EAM (force field) run on Fe4Co5Ni [P4/mmm], ε_[100] = +3%, uniaxial finished: average volume per atom = 11.3 Å^3/atom
PET-MAD-S 1.6 (machine-learned potential) run on Rb6AuCuO2 [P-6m2], +2.4% biaxial strain in the (0001) plane finished: average volume per atom = 36.0 Å^3/atom
DFT-PBEsol run on ordered NaTa0.5Nb0.5O3 [Pmm2] finished: average volume per atom = 12.3 Å^3/atom
DFT-PBE run on KRbCd2F6 [Fm-3m] finished: average volume per atom = 18.0 Å^3/atom